Calculated properties

PBEsol run on Nb3MoCN2 (space group I4mm), neutral Nb vacancy (5-fold site), 35-atom cell finished: density of states within about 0.4 eV of the Fermi level = 0.508 states/eV per atom
r²SCAN run on PtSeTe (space group P3m1), neutral selenium vacancy, 27-atom cell finished: density of states within about 0.4 eV of the Fermi level = 0.283 states/eV per atom
PBE run on AlInNSb (space group P3m1), neutral interstitial hydrogen atom, 36-atom cell finished: density of states within about 0.4 eV of the Fermi level = 0.244 states/eV per atom
PBE run on ScRuP (space group P-62m) finished: density of states within about 0.4 eV of the Fermi level = 0.379 states/eV per atom
PBEsol run on WTa (space group Cmmm) finished: density of states within about 0.4 eV of the Fermi level = 0.699 states/eV per atom
r²SCAN run on WNbS3Se, chlorine at the selenium position in a sheet, 25% Cl finished: density of states within about 0.4 eV of the Fermi level = 0.381 states/eV per atom
optB88-vdW run on PtSTe (space group P3m1), neutral Pt-on-S antisite, 27-atom cell finished: density of states within about 0.4 eV of the Fermi level = 0.249 states/eV per atom
PBEsol run on Hf2CSn MAX phase, aluminum at the tin position, 1 in 8 finished: density of states within about 0.4 eV of the Fermi level = 0.341 states/eV per atom
WC run on Al2NbTi4C3 (space group R3m), vanadium at the titanium position (site 3 of 4), 25% V finished: density of states within about 0.4 eV of the Fermi level = 0.405 states/eV per atom
PBEsol run on NaCl-type InP, cadmium at the indium position, 1 in 16 (remark: doubtful) finished: density of states within about 0.4 eV of the Fermi level = 0.502 states/eV per atom
PBEsol run on WTaGeSi3 (space group Amm2), tin at the silicon position (next to 5 Si, 2 Ta and 3 W), 1 in 18 finished: density of states within about 0.4 eV of the Fermi level = 0.272 states/eV per atom
r²SCAN run on ZnAuHf4 (space group C2/m) finished: density of states within about 0.4 eV of the Fermi level = 0.498 states/eV per atom
PBEsol run on Nb4CN3 (space group P-3m1), neutral nitrogen vacancy (site 2 of 2), 32-atom cell finished: density of states within about 0.4 eV of the Fermi level = 0.330 states/eV per atom
r²SCAN run on Pt2GeSi (space group Pmc21), neutral interstitial germanium, 32-atom cell finished: density of states within about 0.4 eV of the Fermi level = 0.263 states/eV per atom
PBEsol run on Al2TaZr3C2 (space group P3m1), boron at the carbon position (next to 6 Zr), 1 in 8 finished: density of states within about 0.4 eV of the Fermi level = 0.417 states/eV per atom
PBE run on Ti2CN (space group Pmmn), oxygen at the nitrogen position, 1 in 8 finished: density of states within about 0.4 eV of the Fermi level = 0.304 states/eV per atom
PBE run on Al4NiCo3 (space group Im-3m), manganese at the nickel position, 1 in 4 finished: density of states within about 0.4 eV of the Fermi level = 0.573 states/eV per atom, spin polarisation near the Fermi level = 12.66 %, net spin moment of the cell = 1.928 μB, largest spin moment on one atom = 0.268 μB
r²SCAN+D3(BJ) run on TaWS2Se2 (space group P3m1), neutral S vacancy (next to 3 W), 24-atom cell finished: density of states within about 0.4 eV of the Fermi level = 0.377 states/eV per atom
r²SCAN run on NiLaBN (space group P4/nmm), fluorine at the nitrogen position, 25% F finished: density of states within about 0.4 eV of the Fermi level = 0.441 states/eV per atom
PBEsol run on Ca3VCAs2 (space group P-6m2), Lu substituting for V, 1 in 4 finished: density of states within about 0.4 eV of the Fermi level = 0.618 states/eV per atom, spin polarisation near the Fermi level = 21.10 %, net spin moment of the cell = 6.216 μB, largest spin moment on one atom = 1.620 μB
LDA run on AgCo (space group R-3m) finished: density of states within about 0.4 eV of the Fermi level = 1.189 states/eV per atom, spin polarisation near the Fermi level = -72.80 %, largest spin moment on one atom = 1.660 μB
r²SCAN run on Cu6AlSn (space group Pmm2), neutral Cu vacancy (site 2 of 4), 32-atom cell finished: density of states within about 0.4 eV of the Fermi level = 0.294 states/eV per atom
PBEsol run on NiIrAs (space group P4/nmm), neutral iridium-on-arsenic antisite, 24-atom cell finished: density of states within about 0.4 eV of the Fermi level = 0.704 states/eV per atom
r²SCAN run on Ti2SiGe (space group P2/m), zinc at the germanium position, under +1.5% of biaxial strain in the (001) plane (on the ordered crystal's own axes), 1 in 6 finished: density of states within about 0.4 eV of the Fermi level = 0.559 states/eV per atom
r²SCAN+SOC run on HfTiGe2Si2 (space group F222), Ta substituting for Ti, 1 in 6 finished: density of states within about 0.4 eV of the Fermi level = 0.301 states/eV per atom
PBE run on Sn4As3P (space group Pm-3m), sulfur at the arsenic position, 1 in 12 finished: density of states within about 0.4 eV of the Fermi level = 0.346 states/eV per atom
r²SCAN run on Sn2CGe (space group P-4m2) finished: density of states within about 0.4 eV of the Fermi level = 0.124 states/eV per atom
PBEsol run on Al4Ni3Pt (space group R3) (remark: doubtful) finished: density of states within about 0.4 eV of the Fermi level = 0.263 states/eV per atom
rev-vdW-DF2 run on RuCuAl4 (space group R-3m), neutral Al-on-Ru antisite, 24-atom cell finished: density of states within about 0.4 eV of the Fermi level = 0.400 states/eV per atom
r²SCAN run on tetragonal LaC2, boron at the carbon position, 1 in 16 finished: density of states within about 0.4 eV of the Fermi level = 0.309 states/eV per atom
PBE run on MnP-type NiSi (space group Pnma) finished: density of states within about 0.4 eV of the Fermi level = 0.287 states/eV per atom
GFN1-xTB (tight binding) run on GeSi2C2 (space group R3m) finished: density of states within about 0.4 eV of the Fermi level = 0.093 states/eV per atom